Computed values

DFT (PBEsol) gives CeCu2Si2 (cerium copper silicide) [I4/mmm, #139] (at 8 GPa) (remark: without LO-TO splitting) a highest zone-center phonon of 479 cm⁻¹.
SevenNet-l3i5 (machine-learned potential) gives UAsS [I4/mmm] (remark: without LO-TO splitting) a highest zone-center phonon of 264 cm⁻¹.
PET-OMat-S (machine-learned potential) gives Ta5Ag3 intermetallic [C2/m, #12] (remark: without LO-TO splitting) a highest zone-center phonon of 188 cm⁻¹.
MACE-MPA-0 (machine-learned potential) gives Ag5Au2 intermetallic [I4/mmm, #139] (remark: without LO-TO splitting) a highest zone-center phonon of 142 cm⁻¹.
PET-MAD-S 1.6 (machine-learned potential) predicts that dhcp aluminium (+2.25% biaxial strain in the (0001) plane) (remark: without LO-TO splitting) has a highest zone-center phonon of 346 cm⁻¹.
SevenNet-l3i5+D3(BJ) (machine-learned potential) gives CeOI2 [R3m, #160] (remark: without LO-TO splitting) a highest zone-center phonon of 292 cm⁻¹.
MACE-MPA-0+D3(BJ) (machine-learned potential) gives LiBiO2 [P21/m] (remark: without LO-TO splitting) a highest zone-center phonon of 628 cm⁻¹.
DFT (PBEsol) predicts that Sr2GaNbO6 (strontium gallium niobium oxide) [I4/m, #87] (remark: without LO-TO splitting) has a highest zone-center phonon of 817 cm⁻¹.
PET-MAD-S 1.6 (machine-learned potential) predicts that Sn4Ge2Se3Te3 [P2/m] (remark: without LO-TO splitting) has a highest zone-center phonon of 157 cm⁻¹.
HSE06 hybrid DFT predicts that TaIr3Al2 [P4/mmm] (remark: without LO-TO splitting) has a highest zone-center phonon of 425 cm⁻¹.
DFT (PBEsol) predicts that KLi2IrH6 (potassium lithium iridium hydride) [P-3m1, #164] (remark: without LO-TO splitting) has a highest zone-center phonon of 2057 cm⁻¹.
EAM (force field) gives CoAg6 intermetallic [R-3m, #166] (remark: without LO-TO splitting) a highest zone-center phonon of 225 cm⁻¹.
PET-OMat-S (machine-learned potential) gives Zr4MoIr3 [I4/mmm] (remark: without LO-TO splitting) a highest zone-center phonon of 261 cm⁻¹.
SevenNet-l3i5+D3(BJ) (machine-learned potential) predicts that C22H2F10O2Se3 [P-1, #2] (remark: without LO-TO splitting) has a highest zone-center phonon of 3168 cm⁻¹.
rVV10 predicts that TaCoSe5 (tantalum cobalt selenide) [Cmcm, #63] (remark: without LO-TO splitting) has a highest zone-center phonon of 238 cm⁻¹.
PET-OMat-S (machine-learned potential) predicts that CsMg3ZnBiAs2 [Pmm2, #25] (remark: without LO-TO splitting) has a highest zone-center phonon of 285 cm⁻¹.
PET-OMAD-S (machine-learned potential) gives MgIn2ZrN4 [Pmm2] (remark: without LO-TO splitting) a highest zone-center phonon of 639 cm⁻¹.
DFT (PBEsol) gives Mg2CdZnO4 (magnesium cadmium zinc oxide) [P3m1, #156] (+1.2% biaxial strain in the (0001) plane) (remark: without LO-TO splitting) a highest zone-center phonon of 598 cm⁻¹.
SevenNet-0 (machine-learned potential) predicts that Cs2NbO3F [I4mm, #107] (remark: without LO-TO splitting) has a highest zone-center phonon of 780 cm⁻¹.
MACE-MPA-0 (machine-learned potential) predicts that Ti3NbO8 (titanium niobium oxide) [Cmmm, #65] (remark: without LO-TO splitting) has a highest zone-center phonon of 620 cm⁻¹.
PET-MAD-S 1.6 (machine-learned potential) gives PbHf5C3Ge3 [P3m1, #156] (remark: without LO-TO splitting) a highest zone-center phonon of 678 cm⁻¹.
MACE-MPA-0 (machine-learned potential) predicts that Mn8N [Fm-3m] (remark: without LO-TO splitting) has a highest zone-center phonon of 545 cm⁻¹.
MACE-MPA-0 (machine-learned potential) predicts that Ba2CoAgN (barium cobalt silver nitride) [P4/mmm, #123] (remark: without LO-TO splitting) has a highest zone-center phonon of 617 cm⁻¹.
MACE-MPA-0+D3(BJ) (machine-learned potential) predicts that MgZrS2 [P63/mmc] (remark: without LO-TO splitting) has a highest zone-center phonon of 327 cm⁻¹.
DFT (PBEsol) predicts that Sc3AlGaN5 (scandium aluminum gallium nitride) [Imm2, #44] (remark: without LO-TO splitting) has a highest zone-center phonon of 702 cm⁻¹.
DFT (PBEsol) gives Al2Ga2S5Se [C2, #5] (remark: without LO-TO splitting) a highest zone-center phonon of 395 cm⁻¹.
DFT (PBEsol) gives Mo3InC2 (molybdenum indium carbide) [P6_3/mmc, #194] (remark: without LO-TO splitting) a highest zone-center phonon of 634 cm⁻¹.
MACE-MPA-0 (machine-learned potential) gives Mo4RuPt2Ni intermetallic [Amm2, #38] (remark: without LO-TO splitting) a highest zone-center phonon of 167 cm⁻¹.
DFT (PBEsol) predicts that GeCO4 [I-4, #82] (remark: without LO-TO splitting) has a highest zone-center phonon of 991 cm⁻¹.
PET-OMAD-S+D3(BJ) (machine-learned potential) gives diphosphorus trisulfide [Pnma, #62] (remark: without LO-TO splitting) a highest zone-center phonon of 499 cm⁻¹.
HSE06 hybrid DFT gives InAlAs2 (indium aluminum arsenide) [P3m1, #156] (-3% biaxial strain in the (11-20) plane) (remark: without LO-TO splitting) a highest zone-center phonon of 371 cm⁻¹.
WC gives CaZrIrAl [F-43m] (remark: without LO-TO splitting) a highest zone-center phonon of 303 cm⁻¹.